- hydroxylated monoclinic HfO2(-111), with 2.3 terminal OH and 2.3 bridging OH per nm², surface Hf atom (bonded to 7 O and H; 2.0 Å below the adsorbate-free surface's top heavy atom) beside intact adsorbed SiH3(NEt2), coverage 0.76 per nm²: PBEsol ΔSCF on r²SCAN+rVV10 geometries (remark: its lab check passed, but had no case like this; its calibration, in a metal, may not carry over; less sure for a transition metal in a compound) Hf 4f7/2 core-level binding energy (CLBE, from the surface's pre-adsorption vacuum level, aligned to one measured peak) 21.03 eV
- W (space group Im-3m), In on W's site at the 1/2⟨111⟩ 71° mixed dislocation, Burgers vector 1/2⟨111⟩, line along ⟨111⟩, glide plane (110), one defect per 8.2 Å of line: GGA-PBEsol In nearest-neighbour distance at the dislocation core 2.76 Å, q_Löwdin(In) at the dislocation core -0.77 e, distance of the lowest-energy site from the dislocation core centre 2.3 Å, excess Voronoi volume of its most stable site in the clean dislocation core 13.0 %